Simulation summary

FeSbS (Pbca), 121Sb Mössbauer spectrum / DFT-r2SCAN / Sb Mössbauer shift δ (w.r.t. InSb): -0.95 mm/s / nuclear quadrupole coupling constant of antimony: -15.61 mm/s / electric field gradient V$_{zz}$ at Sb: 35.6 ×10²¹ V/m² / Sb-site field-gradient asymmetry parameter: 0.18
monoclinic PaSbS$_4$ (C2/m), 121Sb Mössbauer spectrum / r²SCAN+rVV10 / Sb Mössbauer shift δ (w.r.t. InSb): -8.30 mm/s / nuclear quadrupole coupling constant of antimony: -2.20 mm/s / electric field gradient V$_{zz}$ at Sb: 5.02 ×10²¹ V/m² / Sb-site field-gradient asymmetry parameter: 0.38
monoclinic KBeSbSe$_3$ (P2$_1$/m), 121Sb Mössbauer spectrum / r²SCAN+rVV10 / Sb Mössbauer shift δ (w.r.t. InSb): -7.03 mm/s / nuclear quadrupole coupling constant of antimony: 6.37 mm/s / electric field gradient V$_{zz}$ at Sb: -14.5 ×10²¹ V/m² / Sb-site field-gradient asymmetry parameter: 0.23
tetragonal Hf$_2$ZrNi$_4$Bi$_2$Sb$_2$ (I$\bar{4}$2m), 121Sb Mössbauer spectrum / DFT-r2SCAN / Sb Mössbauer shift δ (w.r.t. InSb): 2.44 mm/s / nuclear quadrupole coupling constant of antimony: 2.87 mm/s / electric field gradient V$_{zz}$ at Sb: -6.55 ×10²¹ V/m² / Sb-site field-gradient asymmetry parameter: 0.02